{"compound": "AsBiSe₂Te", "system": "2D sheet, ε_biax = +1% in plane", "method": "HSE03", "computed lowest direct bandgap [eV]": 1.448}